{"formula": "ScSbS₃", "sg": "No. 62", "xc": "HSE06+D3", "magnetic moment [μB/atom]": 0.00}
{"formula": "CaCuAs", "sg": "No. 129", "xc": "r2SCAN", "magnetic moment [μB/atom]": 0.00}
{"formula": "Y₃SiH₄", "sg": "No. 123", "xc": "r2SCAN", "magnetic moment [μB/atom]": 0.00}
{"formula": "YHf3N5", "sg": "R3", "xc": "r2SCAN", "magnetic moment [μB/atom]": 0.00}
{"formula": "GeSe", "sg": "R-3m", "xc": "r²SCAN+rVV10", "magnetic moment [μB/atom]": 0.00}
{"formula": "CoScZrO5", "sg": "P21", "xc": "r²SCAN+U", "magnetic moment [μB/atom]": 0.00}
{"formula": "TaF", "sg": "No. 221", "xc": "r2SCAN", "magnetic moment [μB/atom]": 0.00}
{"formula": "Zn2Ni2O3(O2)", "sg": "R-3m", "xc": "r²SCAN+U", "magnetic moment [μB/atom]": 0.00}